First-principles data

r²SCAN+rVV10 run on CO2 adsorbed on bare NiSi(010), in the setting Pnma, whose b is the shortest axis, coverage 0.89 per nm², intact (remark: the thin slab distorts; the surface is metastable, as it has a lower form) finished: shortest bond from adsorbate C to surface Si = 1.97 Å, shortest bond from adsorbate O to surface Si = 1.68 Å, largest change in C-O bond length on adsorption = 0.228 Å
rev-vdW-DF2 run on CH2CCHCH adsorbed on Si-terminated PtSi(011) (axes b < a < c) finished: shortest bond from adsorbate C to surface Si = 1.86 Å, longest C-H bond length within the adsorbate = 1.10 Å, longest C-C bond length within the adsorbate = 1.47 Å
r²SCAN+rVV10 run on Cr(CO)6 on clean Si(100)-p(2×2) with buckled dimers, adsorbed without dissociation, 0.85/nm² finished: shortest bond from adsorbate C to surface Si = 1.96 Å, shortest bond from adsorbate O to surface Si = 1.83 Å, largest change in C-O bond length on adsorption = 0.166 Å, largest change in Cr-C bond length on adsorption = 0.120 Å
rev-vdW-DF2 run on CNH2/t-MoSi2(112) (Si-terminated) finished: shortest bond from adsorbate C to surface Si = 1.84 Å, shortest bond from adsorbate C to surface Mo = 2.47 Å, C-N bond length within the adsorbate = 1.38 Å, N-H bond length within the adsorbate = 1.02 Å
RPBE run on CF on clean C54-TiSi2(001), adsorbed without dissociation, 0.64/nm² (remark: may include a relaxation of the slab itself; the thin slab distorts; the surface is metastable, as it has a lower form; at best metastable, as a reacted form is lower in r2SCAN+rVV10) finished: shortest bond from adsorbate C to surface Si = 1.88 Å
vdW-DF2 run on C2H4 on the bare CoSi2(111) surface, terminated by a complete Si-Co-Si trilayer, adsorbed without dissociation, 0.91/nm² (remark: distant slab atoms move, so it may depend on the cell's size) finished: shortest bond from adsorbate C to surface Si = 1.97 Å
rev-vdW-DF2 run on CH3C(O)CHCCH2 adsorbed on the Si-terminated NiSi2(111) surface finished: shortest bond from adsorbate C to surface Si = 1.88 Å, shortest bond from adsorbate C to surface Ni = 2.13 Å, shortest bond from adsorbate O to surface Si = 1.69 Å, longest C-C bond length within the adsorbate = 1.54 Å, C-O bond length within the adsorbate = 1.38 Å
rev-vdW-DF2 run on CH2* on Co/Si-terminated CoSi(100) precovered with 9.4 SiCl/nm², slab area 1.17 × 10⁻¹⁴ cm² per cell (remark: the layer rearranges into a higher form than its reference, and a lower one may exist) finished: shortest bond from adsorbate C to surface Si = 1.86 Å, shortest bond from adsorbate C to surface Co = 2.04 Å, C-H bond length within the adsorbate = 1.09 Å